Calculated properties

DFT-PBE gives K2CaHfTe4 (space group P2/m) a computed lowest direct bandgap of 0.39 eV. HSEsol predicts that In4SnTeBr4 (space group Imm2) has a computed lowest direct bandgap of 1.02 eV, a mass density of 5.47 g/cm3 and an energy relative to competing phases of 36 meV per atom. DFT-HSE06 predicts that RbScTe2 (space group P-3m1) has a computed lowest direct bandgap of 1.93 eV. DFT-HSE06 gives Rb2CuGaI6 (space group P1) a computed lowest direct bandgap of 2.35 eV.